Calculated properties

- lead sulfide (PbS) (P6_3/mmc, no. 194), (11-20) slab, t_film = 4.1 Å: LDA CBM depth below vacuum 3.6 eV; vs experiment: PbS (Fm-3m): electron affinity 4.6 eV (300 K)
- rubidium magnesium silver telluride (RbMgAgTe2) (I-4m2, no. 119), (100) slab, t_film = 9.0 Å: r²SCAN CBM depth below vacuum 2.5 eV
- lithium magnesium indium oxide (LiMgInO3) (Imm2, no. 44), (010) slab, t_film = 4.3 Å: HSE06 CBM depth below vacuum 2.7 eV
- ordered In0.2Al0.8P0.2Sb0.8(100) slab (I-4, no. 82), t_film = 14.4 Å: HSE06 CBM depth below vacuum 4.4 eV
- SnGe2 (I-4m2), (100) surface, 4.2 Å film, hydrogen-capped: HSE06 CBM depth below vacuum 3.4 eV
- cesium rubidium manganese oxide (Cs2RbMnO4) (Imm2, no. 44), (100) slab, t_film = 15.7 Å: GAM CBM depth below vacuum 2.0 eV
- Rb5Cl4I (C2/m), (100) surface, 13.6 Å film: HSE06 CBM depth below vacuum 0.9 eV
- In2Ga4Te3Se3 (Cm, no. 8), free-standing 2D crystal, layer count 2: LDA (remark: doubtful) CBM depth below vacuum 4.4 eV
- barium zinc antimonide (BaZn2Sb2) (Pnma, no. 62), (010) slab, t_film = 4.5 Å: LDA CBM depth below vacuum 3.0 eV
- strontium hafnium lead oxide (Sr2HfPbO6) (P2_1/c, no. 14), (010) slab, t_film = 5.9 Å: TASK CBM depth below vacuum 2.1 eV
- yttrium silver sulfide (YAgS2), thin film exposing the (001) face, thickness ≈ 12 Å, indices referred to the ordered cell, O substituted for the outermost S: HISS CBM depth below vacuum 1.9 eV
- PbSnSSe(11-20) slab (R3m, no. 160), t_film = 6.3 Å: LDA (remark: doubtful: the cells may differ in a second way, such as a distortion that only some of them made, so their differences needn't come from the stated change) CBM depth below vacuum 4.1 eV
- ordered Cd0.5Zn0.5S(110) slab (Pmn2_1, no. 31), t_film = 3.4 Å: HSE06 CBM depth below vacuum 3.1 eV
- calcium copper sulfide (CaCu2S2) (P-3m1, no. 164), (11-20) slab, t_film = 11.5 Å: EV93 CBM depth below vacuum 2.2 eV
- cesium chromium selenide (CsCrSe2) (R-3m, no. 166), (11-20) slab, t_film = 9.6 Å: HISS CBM depth below vacuum 2.6 eV
- magnesium lead fluoride (MgPbF6) (R-3, no. 148), (11-20) slab, t_film = 5.3 Å: HSE12 CBM depth below vacuum 6.1 eV
- calcium magnesium sulfide (Ca2MgS3) (Immm, no. 71), (100) slab, t_film = 11.6 Å: HISS CBM depth below vacuum 2.3 eV
- weissbergite (TlSbS2), (100) slab, t_film = 8.6 Å: HSE06 CBM depth below vacuum 3.5 eV
- tungsten vanadium oxide (WVO4) (Pbcn, no. 60), (010) slab, t_film = 5.5 Å: r²SCAN (remark: not the ground state) CBM depth below vacuum 4.7 eV
- PbZnSeTe, point defect Tl_{Pb} in a sheet, substituted fraction x = 1/9: HSE06 (remark: doubtful) CBM depth below vacuum 5.6 eV
- cesium zinc arsenide (CsZnAs) (C2/m, no. 12), (010) slab, t_film = 4.2 Å: HSE12s CBM depth below vacuum 2.6 eV
- BaCaSi (Pnma), (010) surface, 7.5 Å film: rMS-RPBEl CBM depth below vacuum 2.3 eV
- GaSBr (Pmn2_1, no. 31), free-standing 2D crystal, layer count 2: HSE06+D3 CBM depth below vacuum 4.0 eV
- ordered Mg0.2Hg0.8Te(010) slab (R3m, no. 160), t_film = 4.6 Å: AM05 CBM depth below vacuum 3.3 eV
- ordered Mg0.4Cd0.4Zn0.2S(100) slab (Imm2, no. 44), t_film = 8.0 Å: vdW-DF2 CBM depth below vacuum 4.3 eV
- HfO2 (P42/nmc), (100) surface, 5.3 Å film: r²SCAN CBM depth below vacuum 1.8 eV; vs experiment: HfO2 (phase not stated): electron affinity 2.5 eV
- PtSSe (C2/m, no. 12), free-standing 2D crystal, layer count 2: LDA CBM depth below vacuum 4.9 eV
- cesium palladium telluride (Cs2PdTe2) (Immm, no. 71), (100) slab, t_film = 4.1 Å: r²SCAN CBM depth below vacuum 3.0 eV
- K2TlPO4(100) slab (Imm2, no. 44), t_film = 11.3 Å: GGA-PBEsol CBM depth below vacuum 1.3 eV
- In3Al2N2P3 (R3m), (11-20) surface, 3.8 Å film: r²SCAN CBM depth below vacuum 3.7 eV
- ordered In0.8Ga0.2As(11-20) slab (R3m, no. 160), t_film = 4.2 Å: GGA-PBEsol CBM depth below vacuum 3.7 eV
- sodium cadmium arsenide (NaCdAs) (Pnma, no. 62), (001) slab, t_film = 8.0 Å: HISS CBM depth below vacuum 2.6 eV